Simulation summary

Q: What does PBEsol give for HfTiV2Ge2 [Cmcm]?
A: The average DOS within approximately ±0.4 eV of the Fermi level is 0.623 states/eV per atom and the relative energy vs. I4mm ordering is 2.100 meV/atom.